DFT results

Within DFT-r2SCAN, Ir and Si on each other's sites in Ir3Si2 (P-3m1) (charge: 0) is found to have an energy required to interchange two atoms on nearby lattice sites of 4.41 eV.
The H interstitial (H_i) in fergusonite LuNbO4 (C2/c) (defect formation energy minimized over growth conditions) was studied in r2SCAN with HSE06 band edges, where its defect formation energy E^f for a mid-gap Fermi level equals 0.92 eV.
Within r2SCAN with HSE06 band edges, an As dopant on a S site (AsS) in AgCu2PS4 (I-42m) is found to have a (0/-) thermodynamic transition level above the valence band edge of 1.32 eV and a (0/-) thermodynamic transition level below the conduction band edge of 1.22 eV.
Cd on In's site next to a vacancy of In in zinc-blende InP (F-43m) was studied in DFT-HSE06 (remark: Cd_In–v_In can rearrange into a lower defect; shallow levels aren't counted), where its minimum stable charge equals -3 e.
The (100) surface of CrAsS4 (C2/m) (ending in 2 S over CrAs, from the bulk band edges) was studied in DFT-HSE06, where its ionization energy equals 6.62 eV.
A Cu dopant on a Zr site (CuZr) in t-ZrO2 was studied in DFT-HSE06 (remark: further charges may be stable), where its (2+/+) thermodynamic transition level above the valence band edge equals 1.21 eV, its (2+/+) thermodynamic transition level below the conduction band edge equals 4.51 eV, its (+/2-) thermodynamic transition level above the valence band edge equals 1.53 eV, its (+/2-) thermodynamic transition level below the conduction band edge equals 4.19 eV, its (2-/3-) thermodynamic transition level above the valence band edge equals 3.83 eV and its (2-/3-) thermodynamic transition level below the conduction band edge equals 1.88 eV.
Within DFT-r2SCAN, a neutral vanadium vacancy (Vac_V) in VRhAs (Pnma) (V-rich conditions) is found to have an energy of formation of 1.20 eV.
Within r2SCAN+rVV10 with HSE06 band edges, a F dopant on a Se site (FSe) in ordered Mg0.5Cd0.5Se (R3m) (3a site at (0, 0, 0.37)) is found to have a number of unpaired electrons in the +1 charge state of 0.00, a number of unpaired electrons in the 0 charge state of 1 and a number of unpaired electrons in the -1 charge state of 0.00.